First-principles data

DFT (r2SCAN) predicts that a Ga atom (bonded to 4 O; 3.08 Å from the defect) at an O vacancy holding one H (charge +1; as H on metal; the missing O was bonded to 1 In and 2 Zn; nearest metals Zn at 1.8 Å, In at 2.2 Å, Zn at 2.9 Å, Ga at 3.1 Å and Ga at 3.2 Å) in amorphous InGaZnO4 of low density (5.24 g/cm³) (remark: not checked against measurements; a learned potential made the glass; without the cell's charged background, about 0.2 eV higher per unit of positive charge; with the core hole its sign may differ) has an initial-state Ga 1s binding energy relative to the average for gallium in the defect-free film of 0.34 eV and an initial-state chemical shift of the Ga 1s XPS binding energy from the same atom's defect-free value of 0.24 eV.